Computed values

| compound | symmetry | case | theory | remark | result | expt. |
|---|---|---|---|---|---|---|
| (010) NbWMo surface | Fmm2 | 6.8 Å slab | r2SCAN meta-GGA | - | average DOS within approximately ±0.2 eV of the Fermi level 1.000 states/eV per atom | - |
| perovskite KNiF₃ | Pm3̄m | - | GGA-PBEsol | doubtful: a missing or small moment may come from starting with too little spin, or none | unit-cell parameter a 3.953 Å | a = 4.013 Å (perovskite, cubic or pseudocubic cell) |